Calculated properties

Within r²SCAN, La8GaAl2 (C2/m, No. 12) is found to have an imaginary dielectric function ε_2 (interband only) at 0.5 eV of 92, an imaginary dielectric function ε_2 (interband only) at 0.75 eV of 58, an imaginary dielectric function ε_2 (interband only) at 1 eV of 45, an imaginary dielectric function ε_2 (interband only) at 1.25 eV of 39, an imaginary dielectric function ε_2 (interband only) at 1.5 eV of 34 and an imaginary dielectric function ε_2 (interband only) at 2 eV of 25.
Within r²SCAN, Cs4NaAu3 (Pmm2, No. 25) is found to have a Fermi-level DOS including spin-orbit effects of 0.26 per eV per atom.
Within r2SCAN+rVV10, Th4SiPTe2 (P2/m, No. 10) is found to have a real part of the dielectric function at 633 nm of 1.6 and a dielectric loss factor ε″ at 633 nm wavelength of 5.8.
Within r2SCAN+U, NaMgPuCl6 (P-31c) is found to have an atomic volume of 26.6 Å³ per atom.
Within r²SCAN, CaLa2Ni2 (P4/mbm, No. 127) is found to have a La 5d orbital occupancy per atom of 2.5, a La 5d-band center vs. E_F (occupied states) of -1.73 eV, a La 4f orbital occupancy per atom of 0.2, a La 4f-band center vs. E_F (occupied states) of -1.39 eV, a Ni 3d orbital occupancy per atom of 8.9 and a Ni 3d-band center vs. E_F (occupied states) of -1.67 eV.
La6Ag3Ga (P2_1/m, No. 11) was studied in r²SCAN, where its average Bader charge of La equals 1.02 e, its average Bader charge of Ag equals -1.45 e and its average Bader charge of Ga equals -1.78 e.
BaMg9Zn3 (C2/m, No. 12) was studied in r²SCAN, where its bare Drude plasma energy equals 4.27 eV, its smallest principal value of unscreened ħω_p equals 3.60 eV, its energy of the lowest-lying plasmon equals 10.57 eV, its plasmonic figure of merit −ε′/ε″ at 633 nm equals 1.3, its solar absorptance of an opaque sample equals 21 % and its visible light transmission (VLT) through a 10 nm film equals 21 %.
Within r2SCAN+U+rVV10, NaVCl4 (C2/c) is found to have a formation energy per atom of -1.66 eV/atom.
Rb3IrF6 (C2/m, No. 12) was studied in r2SCAN shifted to the HSE06 gap, where its direct-transition absorption onset at α = 1 × 10⁴ cm⁻¹ equals 4.85 eV, its computed onset–gap separation (E_onset − E_gap) equals 0.20 eV, its direct-transition absorption onset at α = 10 × 10⁴ cm⁻¹ equals 8.86 eV, its absorption coefficient at 589 nm from direct transitions equals 0.00 per μm and its η_max of an ideal 0.5 μm thick solar cell (direct transitions only) equals 0.0 %.
InAl2Ge2 (P-3m1, No. 164) was studied in r²SCAN, where its shear modulus G equals 22.1 GPa, its Young's modulus equals 58.5 GPa, its Poisson's ratio (μ) equals 0.32, its crystallographic density D_x equals 4.88 g/cm³, its bulk modulus B equals 52.8 GPa and its universal elastic anisotropy index equals 0.39.
Within r²SCAN, MgCoNiAl (F-43m, No. 216) is found to have a R at λ = 450 nm of 43 %, a R at λ = 550 nm of 55 %, a R at λ = 633 nm of 62 % and a R at λ = 650 nm of 62 %.
Within r²SCAN, Ca2SnO4 (Cmce) is found to have an electric field gradient (EFG) V_zz at calcium nuclei of -3.47 ×10²¹ V/m², an EFG asymmetry parameter η at the Ca site of 0.93, an absolute value of eQV_zz/h at the calcium nucleus of 3.43 MHz, a max. NQR freq. (Ca) of 0.666 MHz, an electric field gradient (EFG) V_zz at tin nuclei of -7.71 ×10²¹ V/m² and an EFG asymmetry parameter η at the Sn site of 0.48.
Within r²SCAN, SrMgPd2Zn2 (P-3m1, No. 164) is found to have a width of the hyperbolic region of 0.17 eV and a mean imaginary part of the interband dielectric function from 800 to 2500 nm of 24.
U3O7F (Amm2) was studied in r2SCAN+U, where its electron effective mass m_e* along the c direction equals 2.6 m_0 and its conduction-band effective mass along b equals 23 m_0.
Li3Sr2IrO6 (P-1, No. 2) was studied in r²SCAN, where its m_e* equals 36.00 m_0.
Ba2Ag3InGe4 (P-4m2, No. 115) was studied in r²SCAN, where its R at λ = 450 nm equals 49 %, its R at λ = 550 nm equals 47 %, its R at λ = 633 nm equals 45 % and its R at λ = 650 nm equals 44 %.